r2SCAN meta-GGA run on Ca₂Ni₁₂Si₇ (P6̄, hexagonal) finished: imaginary part of the interband dielectric function at 3 eV = 9.9, imaginary part of the interband dielectric function at 5 eV = 7.6
r2SCAN meta-GGA run on CaLa₅Zn₄ (P4/mmm, tetragonal) finished: volume per atom = 29.4 Å3/atom
r2SCAN meta-GGA run on KY₂CuS₄ (Cmcm, orthorhombic) finished: ratio of bulk to shear moduli (K/G) = 1.66, P-wave velocity VP = 5.28 km/s, transverse acoustic velocity = 3.05 km/s, average sound speed v_avg = 3.39 km/s, Debye temperature TD = 356 K, minimum phonon thermal conductivity = 0.79 W/m·K
r2SCAN meta-GGA run on Sc₂Ni₂Ga (Immm, orthorhombic) finished: real part of the dielectric function at 633 nm = -0.30, imaginary permittivity ε″ at 633 nm = 18
r2SCAN meta-GGA run on TlIn2NpO8 (Cmmm) finished: shortest Np–O distance = 2.00 angstrom, shortest Tl–O distance = 2.08 angstrom, shortest In–O distance = 2.14 angstrom
r2SCAN meta-GGA run on LaAu₄Zn₆ (P6̄m2, hexagonal) finished: N(EF) with SOC = 0.40 per eV per atom
r2SCAN+rVV10 run on Tl3Pb2NbS6 (C2/m) finished: volume per atom = 25.3 Å3/atom
r2SCAN meta-GGA run on LiHgRhF6 (P-31c) finished: VB1–VB2 splitting = 0.00 eV
r2SCAN meta-GGA run on Ca2VIr3 (P63/mmc) finished: average Bader volume per Ca atom = 12.0 Å3, average Bader volume per V atom = 11.2 Å3, average Bader volume per Ir atom = 23.3 Å3
r2SCAN meta-GGA run on Ba₂Pd₄ZnIn₃ (P4̄m2, tetragonal) finished: unscreened Drude plasma energy = 4.36 eV, minimum unscreened plasma energy over polarizations = 3.32 eV, lowest plasmon frequency = 10.10 eV, plasmonic figure of merit −ε′/ε″ at 633 nm = 0.94, opaque-surface solar absorptance α_sol = 35 %, T_lum (film thickness 10 nm) = 43 %
r2SCAN meta-GGA run on Ta₃VRu (C2/m, monoclinic) finished: bulk modulus = 223 GPa
r2SCAN meta-GGA run on Cs₂CuF₆ (I4/mmm, tetragonal) finished: energy separation between the spin-up and spin-down valence band maxima = 0.75 eV, E_CBM(opposite spin) − E_CBM = 0.54 eV
r2SCAN+rVV10 run on NbNi₂Te₃ (P2₁/m, monoclinic) finished: elastic tensor component C44 = 34.0 GPa, elastic tensor component C55 = 20.4 GPa, elastic tensor component C66 = 15.4 GPa, elastic tensor component C15 = 4.4 GPa, elastic tensor component C25 = 6.0 GPa, elastic tensor component C35 = 25.9 GPa
r2SCAN meta-GGA run on Li4CeSc3Se8 (R-3m) finished: shortest Li–Se distance = 2.70 angstrom, shortest Sc–Se distance = 2.74 angstrom, shortest Ce–Se distance = 2.90 angstrom
r2SCAN meta-GGA run on Pd₈Ga₂P (C2/m, monoclinic) finished: ωp = 3.48 eV, rms Fermi velocity ⟨v_F²⟩^(1/2) = 4.80 ×10⁵ m/s, product of resistivity and mean free path = 21.2 ×10⁻¹⁶ Ω m², ħω_p,min = 2.77 eV, maximum Drude plasma frequency = 4.36 eV, resistivity × MFP along the best axis = 14.2 ×10⁻¹⁶ Ω m²
r2SCAN meta-GGA run on CuFeAlS₄ (P4₁22, tetragonal) finished: formation enthalpy = -0.72 eV atom⁻¹